Q: What does r²SCAN0 give for Ag2 F4 Mg1 [No. 139]?
A: The band-gap energy (hybrid DFT, r2SCAN0) is 4.51 eV.